With DFT (PBEsol), we obtain for orthorhombic NbCoB₂ (1 0 2) [Pnma] (no spin) a work function of 3.81 eV.
Calculations on rhombohedral Ni₆ZnGa₈ (112̄3) [R3̄] (no spin) with r2SCAN meta-GGA yield a work function of 4.52 eV.
With r2SCAN meta-GGA, we obtain for the (131) surface of NbNiB [Cmcm] (no spin) a work function of 4.01 eV.
Calculations on orthorhombic HfTaB₃ (0 1 0) [Cmcm] with r2SCAN meta-GGA yield a work function of 4.16 eV.
Calculations on tetragonal Zr₄CuGe (3 3 2) [P4/mcc] with r2SCAN meta-GGA yield a work function of 3.91 eV.
With r2SCAN meta-GGA, we obtain for orthorhombic ZrMoN₂ (1 1 2) [Pnma] a work function of 4.06 eV.
Calculations on monoclinic Sc₃S₄ (0 0 1) [C2/m] with r2SCAN meta-GGA yield a work function of 4.12 eV.
Calculations on CsCl-type VTc (3 1 0) with r2SCAN meta-GGA yield a work function of 3.89 eV.
Calculations on tetragonal Y₂InGe₂ (3 0 1) [P4/mbm] with r2SCAN meta-GGA yield a work function of 3.80 eV.
Calculations on the (102) surface of Cu3SbTe4 [I-42m] with r2SCAN+rVV10 yield a work function of 5.08 eV.
Calculations on the (20-25) surface of Mg2OsCu3 [R-3m] with r2SCAN meta-GGA yield a work function of 3.88 eV.
With r2SCAN meta-GGA, we obtain for the (310) surface of Co5Ga [C2/m] a work function of 4.92 eV.
With r2SCAN+rVV10, we obtain for the (112) surface of ScCuIn2 [Cmcm] a work function of 4.31 eV.
Calculations on the (105) surface of Lu3GeSe2 [Immm] with r2SCAN+rVV10 yield a work function of 3.07 eV.
Calculations on rhombohedral ErLu₂Fe₉ (101̄1) [R3̄m] with r2SCAN meta-GGA yield a work function of 3.22 eV.
Calculations on the (001) surface of CuAu [Imma] with RPBE yield a work function of 4.70 eV.
Calculations on monoclinic FeCo₄Ga (0 0 1) [C2/m] with r2SCAN meta-GGA yield a work function of 4.42 eV.
Calculations on monoclinic Tb₂PtZn (2 0 1̄) [P2₁/m] with r2SCAN meta-GGA yield a work function of 3.16 eV.
Calculations on tetragonal SrMg₈Al₄ (1 1 2) [I4/mmm] with r2SCAN meta-GGA yield a work function of 3.59 eV.
With r2SCAN meta-GGA, we obtain for the (10-12) surface of TiP-type HfAs [P63/mmc] a work function of 3.54 eV.
With r2SCAN meta-GGA, we obtain for orthorhombic NaYIrO₄ (1 0 2) [Pnma] a work function of 4.54 eV.
With DFT (PBEsol), we obtain for hexagonal Ti₂GaO (101̄2) [P6₃/mmc] a work function of 3.43 eV.
With r2SCAN meta-GGA, we obtain for triclinic Ta₃Ni₇ (2 1 3̄) [P1̄] (no spin) a work function of 4.81 eV.
With r2SCAN meta-GGA, we obtain for the (221) surface of α′-Ag3In [Pm-3m] a work function of 4.25 eV.
With r2SCAN meta-GGA, we obtain for Heusler Co₂MnSi (1 1 0) a work function of 4.71 eV.
With r2SCAN meta-GGA, we obtain for fluorite-type AuGa₂ (1 1 0) a work function of 4.41 eV.
With r2SCAN+rVV10, we obtain for orthorhombic Ti₆Ge₅ (1 0 1) [Ibam] a work function of 4.15 eV.
With r2SCAN meta-GGA, we obtain for orthorhombic HfPtGe (1 1 2) [Pnma] a work function of 4.49 eV.
With r2SCAN+rVV10, we obtain for rock-salt NdBi (1 0 0) a work function of 3.97 eV.
Calculations on rhombohedral La₂MgAl₃ (101̄7) [R3̄m] with r2SCAN+rVV10 yield a work function of 3.28 eV.
With r2SCAN meta-GGA, we obtain for tetragonal Ni₅Ir₄ (1 0 1) [I4/mmm] a work function of 4.98 eV.
With r2SCAN meta-GGA, we obtain for the (211) surface of V6CoPd [Pm-3] a work function of 4.02 eV.